First-principles data

Compound, Symmetry, Case, Theory, Result
Ni2MnFe, #187, periodic 2/2 multilayer, PBEsol, density of states within about 0.4 eV of the Fermi level 1.347 states/eV per atom; spin polarisation near the Fermi level -9.41 %; largest spin moment on one atom 2.262 μB
Ni2SbAs, P-6m2, -, r2SCAN, density of states within about 0.4 eV of the Fermi level 0.485 states/eV per atom
Ta2CuAgS4, P3m1, 2 + 2 superlattice, vdW-DF-cx, density of states within about 0.4 eV of the Fermi level 0.105 states/eV per atom
InGaSbBi, #160, periodic 1/1 multilayer, r2SCAN, density of states within about 0.4 eV of the Fermi level 0.092 states/eV per atom
WAlB, Cmcm, -, r2SCAN, density of states within about 0.4 eV of the Fermi level 0.191 states/eV per atom
MnFeCo2Pt2Ni2, #47, periodic 1/1 multilayer, LDA, density of states within about 0.4 eV of the Fermi level 1.105 states/eV per atom; spin polarisation near the Fermi level -15.48 %; largest spin moment on one atom 3.046 μB
ordered Sn0.75Si0.125Ge0.125, #115, periodic 3/3 multilayer, PBEsol, density of states within about 0.4 eV of the Fermi level 0.105 states/eV per atom
Co2NiPdSi3Ge, #6, periodic 2/2 multilayer, r2SCAN, density of states within about 0.4 eV of the Fermi level 0.343 states/eV per atom
VSiC2, #186, -, SCAN, density of states within about 0.4 eV of the Fermi level 0.480 states/eV per atom
HfWC, #156, -, PBE, density of states within about 0.4 eV of the Fermi level 0.428 states/eV per atom
Ga3PAsSb, #156, -, r2SCAN+D3(BJ), density of states within about 0.4 eV of the Fermi level 0.027 states/eV per atom
ZrTaMo, #67, periodic 2/2 multilayer, PBEsol, density of states within about 0.4 eV of the Fermi level 1.122 states/eV per atom